Calculated properties

| formula | space group | case | method | remark | result |
|---|---|---|---|---|---|
| TiRu3RhAl3 | P4mm | - | hybrid DFT (HSE06) | - | average DOS within approximately ±0.4 eV of the Fermi level 0.336 states/eV per atom |
| RhCo3Al4 | P4/mmm | neutral Al-on-Rh antisite, 32-atom cell | DFT (r2SCAN) | doubtful: the result may have an error that comes from the set-up or the analysis | mean outward relaxation of the nearest neighbours around the defect 0.039 angstrom |
| B3N2P | C222 | neutral P antisite on the B site (next to 3 N and 1 P), simulation box of 24 atoms | DFT (r2SCAN) | - | calculated largest E_g near the Fermi energy 1.625 eV; calculated energy gap between occupied and unoccupied states 1.625 eV |
| (100)-oriented FePd3 surface | I4/mmm | 7.7 Å thick | hybrid DFT (HSE06) | - | average DOS within approximately ±0.2 eV of the Fermi level 0.301 states/eV per atom; spin polarisation near the Fermi level -25.16 %; maximum local spin moment 3.709 μB |
| Mg4Cu3Ge | C2/m | - | DFT (r2SCAN) | - | average DOS within approximately ±0.4 eV of the Fermi level 0.270 states/eV per atom |
| ScMoB2 | Amm2 | (010) surface, 8.1 Å film | hybrid DFT (HSE06) | - | average DOS within approximately ±0.2 eV of the Fermi level 0.493 states/eV per atom |
| Ta3Al2C | P4132 | substitutional Ni impurity at the Al site, substituted fraction x = 1/16 | DFT (r2SCAN) | - | lattice parameter a 7.048 angstrom; mean distance between the dopant and its 12 nearest neighbours 2.821 angstrom; volume change per atom -0.424 % |
| Ti2CuAl3 | P3m1 | - | EAM (force field) | - | isotropic shear modulus μ (Hill approximation) 26.11 GPa; E_Hill 70.39 GPa; elastic stiffness c11 126.9 GPa; elastic stiffness c12 70.64 GPa; elastic stiffness c13 44.55 GPa; elastic stiffness c33 124.3 GPa |
| ordered Na2AgP0.5Sb0.5 | Amm2 | neutral Na antisite on the Ag site, 32-atom host supercell, chemical potentials taken from the elemental phases | hybrid DFT (HSE06) | doubtful: it includes the strain energy of another functional's geometry | formation energy E_f 0.42 eV |
| chalcopyrite MgSnSb2 | - | substitutional Ca impurity at the Mg site, substituted fraction x = 1/10 | MACE-MPA-0 (machine-learned potential) | - | substitution energy E_sub -0.25 eV |
| SrCrMn2F8 | Cmmm | - | hybrid DFT (HSE06) | not the ground state | calculated band gap E_g 2.85 eV |
| RaSrCdSb2 | Cmc21 | (010) surface, 9.4 Å film | HISS | - | calculated smallest valence-to-conduction band gap at the same k-point 1.010 eV |
| CaY2Te3 | Immm | (010) surface, 6.1 Å film | PET-MAD-S 1.6 (machine-learned potential) | - | surface energy γ 0.32 J m-2 |
| Ti6PdIn | Pm-3 | neutral Ti antisite on the Pd site, simulation box of 32 atoms | r2SCAN+SOC | - | average DOS within approximately ±0.4 eV of the Fermi level 1.329 states/eV per atom |
| Ti2RhC | R-3m | N substituting for C, 1 in 7 | vdW-DF3-opt2 | - | average DOS within approximately ±0.4 eV of the Fermi level 0.675 states/eV per atom |
| InVO4-V | - | substitutional Br impurity at the O site (2-fold site), substituted fraction x = 1/16 | DD-r2SCANH | - | calculated largest E_g near the Fermi energy 2.873 eV; calculated energy gap between occupied and unoccupied states 2.873 eV; total spin moment m_s of the cell 1 μB; maximum local spin moment 0.829 μB |
| FeTi2Si2 | C2/m | (010) surface, 7.5 Å film | mBEEF | - | net magnetization 0.43 μB/atom |
| Ca5Zn2Sb | Fmmm | neutral Sb vacancy, 32-atom host supercell, chemical potentials taken from the elemental phases | PET-OMat-S (machine-learned potential) | - | formation energy E_f 2.87 eV |
| (11-20)-oriented CoNiCu2 surface | R3m | 3.7 Å thick | hybrid DFT (HSE06) | - | average DOS within approximately ±0.2 eV of the Fermi level 0.255 states/eV per atom; spin polarisation near the Fermi level 1.53 %; maximum local spin moment 2.171 μB |
| (110)-oriented MgY2Sc surface | P4/mmm | 12.4 Å thick | DFT (PBEsol) | - | WF 3.11 eV |
| HfFe6Ge4Si2 | P6/mmm | - | DFT (r2SCAN) | doubtful: this method may have relaxed the cell to another structure than the given one | average DOS within approximately ±0.4 eV of the Fermi level 0.461 states/eV per atom; maximum local spin moment 2.356 μB |
| (001)-oriented CoNi surface | C2/m | 11.3 Å thick | DFT (PBEsol) | - | surface energy γ 2.62 J m-2 |
| Li8IrO6 | R-3 | substitutional Pb impurity at the Li site (4-fold site), with 12.5% lead | DFT (r2SCAN) | - | mean distance between the dopant and its 4 nearest neighbours 2.375 angstrom; volume change per atom 25.33 % |
| (11-20)-oriented Rh3Cu surface | P-6m2 | 5.3 Å thick | hybrid DFT (HSE06) | doubtful: it includes the strain energy of another functional's geometry | surface energy γ 2.28 J m-2 |
| Ca2IrPt3Si4 | C222 | substitutional Zr impurity at the Ca site, substituted fraction x = 1/6 | r2SCAN+rVV10+SOC | doubtful: it includes the strain energy of another functional's geometry | substitution energy E_sub 0.23 eV |
| SrSe2 | C2/c | neutral Sr vacancy, simulation box of 24 atoms | DFT (r2SCAN) | - | mean outward relaxation of the nearest neighbours around the defect 0.003 angstrom; maximum host-atom displacement Δr_max 0.121 angstrom |
| Hf6In5Sb | Cmmm | - | AM05 | - | average DOS within approximately ±0.4 eV of the Fermi level 0.635 states/eV per atom |
| MnRh4CuGa2 | P4/mmm | neutral Cu-on-Mn antisite, 32-atom cell, from the pure elements | PET-OMat-S (machine-learned potential) | not the ground state | formation energy E_f 0.64 eV |
| CuGa2AsSe2 | I-4m2 | - | hybrid DFT (HSE06) | - | calculated largest E_g near the Fermi energy 0.907 eV; calculated energy gap between occupied and unoccupied states 0.907 eV |
| ordered In0.75Al0.25As0.25Sb0.75 | P3m1 | substitutional P impurity at the As site, substituted fraction x = 1/4 | DFT (r2SCAN) | - | substitution energy E_sub 0.23 eV |
| BaGe6 | P21/m | neutral Ge vacancy (site 2 of 3), simulation box of 28 atoms | DFT (PBEsol) | - | average DOS within approximately ±0.4 eV of the Fermi level 0.285 states/eV per atom |
| La2Pd3Ga4Sn | P-4m2 | neutral H interstitial, 30-atom cell, from the pure elements | DFT (r2SCAN) | - | formation energy E_f -0.07 eV |